At the rVV10 level, Mn3FeNi4 [P4/mmm] shows a second-order elastic constant C13 of 155.2 GPa, a second-order elastic constant C33 of 194.2 GPa, a second-order elastic constant C44 of 110.2 GPa, a maximum local spin moment of 3.470 μ_B, a MAE (positive for easy axis) of -0.039 meV per atom and a MAE per unit volume (positive for easy-axis anisotropy) of -0.507 MJ/m³.

According to MS-B86bl, Mn6FeInO2 [Fm-3m] has an electronic DOS in a window of about ±0.2 eV centered on the Fermi energy of 0.475 states/eV per atom, an electron spin polarization in an energy window around EF of 12.82 % and a maximum local spin moment of 3.293 μ_B.